Calculated properties

According to r2SCAN, the lithium gallium germanide LiGaGe in P6$_3$mc has a mean Bader basin volume (Li) of 3.7 Å³, a mean Bader basin volume (Ga) of 20.3 Å³ and a mean Bader basin volume (Ge) of 27.2 Å³.

According to r2SCAN, CuScSnSe$_2$S in Cmcm has an electrons per atom (filled shells, Se 4p) of 4.7, a band centre from the valence band top (filled shells, Se 4p) of -2.95 eV, an electrons per atom (filled shells, S 3p) of 4.8 and a band centre from the valence band top (filled shells, S 3p) of -3.87 eV.

At the r2SCAN level, V$_6$FeIr intermetallic in Amm2 shows a calculated band gap of 0.00 eV.

According to r2SCAN shifted to the HSE06 gap, the barium strontium tantalum oxide Ba$_3$SrTa$_2$O$_9$ in P6$_3$/mmc has an onset of direct absorption at 1 per μm of 5.70 eV, a calculated onset above band gap of 0.22 eV, an onset of direct absorption at 10 per μm of 6.27 eV, a direct absorption at 589 nm of 0.00 per μm and an efficiency of an ideal solar cell 0.5 μm thick by direct absorption of 0.0 %.

At the r2SCAN+rVV10 shifted to the HSE06 gap level, the sodium indium arsenide NaInAs in C2/m shows a calculated onset above band gap of 0.23 eV, an onset of direct absorption at 10 per μm of 1.95 eV, a direct absorption at 589 nm of 13 per μm and an efficiency of an ideal solar cell 0.5 μm thick by direct absorption of 20.4 %.

According to r2SCAN, the calcium palladium phosphide Ca$_4$Pd$_5$P$_5$ in Cmcm has a states at the Fermi level of 0.34 per eV per atom.

According to r2SCAN+rVV10, the potassium yttrium copper selenide KYCuSe$_3$ in P2$_1$/m has a states at the Fermi level of 0.57 per eV per atom.

According to r2SCAN+rVV10, the potassium sodium neptunium chloride KNa$_2$NpCl$_6$ in R3 has a formation energy of -2.29 eV/atom.

At the r2SCAN+SOC level, BBr$_3$ in P6$_3$/m shows a r2SCAN gap with the coupling of 4.00 eV.

According to r2SCAN, the palladium indium silicide Pd$_2$InSi in Pmmn has a states at the Fermi level per eV per atom of its element (Pd 4d) of 0.14, a states at the Fermi level per eV per atom of its element (In 5s) of 0.066, a states at the Fermi level per eV per atom of its element (In 5p) of 0.30 and a states at the Fermi level per eV per atom of its element (Si 3p) of 0.33.

At the HSE06 level, the potassium holmium chromium oxide KHoCr$_2$O$_8$ in P$\bar{3}$m1 (remark: 4f levels left out) shows a calculated least direct gap of 3.99 eV.

According to r2SCAN, AgPdTeO$_6$ in P$\bar{3}$1c has an electrons per atom (filled shells, Ag 4d) of 9.4, a band centre from the Fermi level (filled shells, Ag 4d) of -2.69 eV, an electrons per atom (filled shells, Pd 4d) of 7.8, a band centre from the Fermi level (filled shells, Pd 4d) of -4.07 eV, an electrons per atom (filled shells, Te 5s) of 0.8 and a band centre from the Fermi level (filled shells, Te 5s) of -9.99 eV.

According to r2SCAN, Mg$_3$Rh$_2$Cd$_3$ intermetallic in P$\bar{6}$2m has a volume of 18.1 Å³/atom.

According to r2SCAN+rVV10, the thallium lanthanum titanium sulfide TlLaTiS$_4$ in P2$_1$/m has a volume of 26.6 Å³/atom.

According to r2SCAN, YCuZnIn intermetallic in F$\bar{4}$3m has a states at the Fermi level per eV per atom of its element (Y 4d) of 0.49, a states at the Fermi level per eV per atom of its element (Cu 3d) of 0.050, a states at the Fermi level per eV per atom of its element (Zn 3d) of 0.007, a states at the Fermi level per eV per atom of its element (In 5s) of 0.014 and a states at the Fermi level per eV per atom of its element (In 5p) of 0.22.

At the r2SCAN level, Ce$_6$CO$_5$ in C2/m shows a calculated band gap of 0.00 eV.